Computed values

Crystal	Space group	Case	Method	Result	experiment
Ce3Y2O9	C2	no spin	r2SCAN	density 6.21 g/cm³; cohesive energy 7.00 eV/atom	-
LiMgRhAl	F-43m	-	r2SCAN	density 4.61 g/cm³; energy above competing phases 48 meV/atom; cohesive energy 3.64 eV/atom; states at Fermi level 0.37 per eV per atom	-
TlPbF3	R3c	-	r2SCAN	density 7.86 g/cm³; energy above competing phases 26 meV/atom; cohesive energy 3.77 eV/atom	-
Mg4O3(CN2)	R-3m	-	r2SCAN	density 3.17 g/cm³; energy above competing phases 36 meV/atom; cohesive energy 5.31 eV/atom	-
indium monotelluride-I	-	-	r2SCAN+rVV10	density 6.28 g/cm³; energy above competing phases 67 meV/atom; cohesive energy 2.95 eV/atom	density 6.29 g/cm³ (tetragonal)
ThZr2B6	P6/mmm	-	r2SCAN	density 7.82 g/cm³; energy above competing phases 24 meV/atom; cohesive energy 6.90 eV/atom; states at Fermi level 0.10 per eV per atom	-
Li5Ba	P6/mmm	-	PBEsol	density 1.69 g/cm³; states at Fermi level 0.83 per eV per atom	-
La4NpS5	I4/m	-	r2SCAN	density 6.34 g/cm³; energy above competing phases 11 meV/atom; cohesive energy 5.84 eV/atom; states at Fermi level 0.58 per eV per atom	-